{"formula": "VMnFeSi", "sg": "#216", "xc": "r²SCAN", "energy of formation [eV/atom]": -0.4}
{"formula": "YO(O2)", "sg": "#12", "xc": "r2SCAN+rVV10", "energy of formation [eV/atom]": -2.3}
{"formula": "Al7CrO12", "sg": "#148", "case": "(10-11)-oriented surface", "xc": "r²SCAN", "surface energy [J/m2]": 1.9}
{"formula": "LaCeTiO5", "sg": "P21/m", "xc": "r²SCAN", "energy of formation [eV/atom]": -3.6}